Simulation summary

formula & system & theory & remark & result \\
\hline
zinc-blende GaP & O–Mg complex (OP–MgGa), charge -1, Cs symmetry, atom: the defect's Mg, with 1 O and 3 P as neighbours & r2SCAN & - & single-atom (Einstein) wavenumber (stiffest axis, with all other atoms held) 341 cm-1; single-atom (Einstein) wavenumber (middle axis, with all other atoms held) 266 cm-1; single-atom (Einstein) wavenumber (softest axis, with all other atoms held) 247 cm-1 \\
polar orthorhombic (Pca21) Hf0.5Zr0.5O2 with Sr on 6.25% of the cation sites and Nb on 12.5% of the cation sites & stress-free, one quasi-random Hf13Zr13Nb4Sr2O64 cell & LDA & not checked against measurements & Hill bulk modulus 217 GPa; Hill shear modulus 99 GPa \\